Calculations on In-doped tetragonal (P42/nmc) HfO₂ with In on 6.25% of cation sites and compensating vacancies on 1.56% of O sites (epitaxially strained to the (111) plane of the polar phase at 0% biaxial strain, in its own lowest-energy orientation, single Hf₃₀In₂O₆₃ SQS) with r2SCAN+rVV10 (remark: the tetragonal cell is distorted, and is tetragonal only on average) yield an effective coordination number of In of 6.1, an average bond length lav of In of 2.186 Å, an effective coordination number of Hf of 6.7, an average bond length lav of Hf of 2.135 Å, an effective coordination number of O of 3.4 and an average bond length lav of O of 2.137 Å.